Calculated properties

PBEsol run on MgRh5P (P4/mmm), using the MgPt5P cell parameters finished: density of states within about 0.2 eV of the Fermi energy = 1.140 states/eV per atom
MS-PBEl run on HfTaSTe3 (P3m1) finished: density of states within about 0.2 eV of the Fermi energy = 0.610 states/eV per atom
rMS-RPBEl run on YMn2PbSi (I4mm), on the lattice of YMn2GeSi finished: density of states within about 0.2 eV of the Fermi energy = 0.441 states/eV per atom, spin polarisation in the vicinity of the Fermi level = -18.74 %, maximum site-projected spin moment = 2.030 μ_B
GW (G0W0 from PBE) run on MoC (P63/mmc) finished: density of states within about 0.2 eV of the Fermi energy = 0.396 states/eV per atom, Fermi velocity averaged over the Fermi surface = 4.484 10⁵ m/s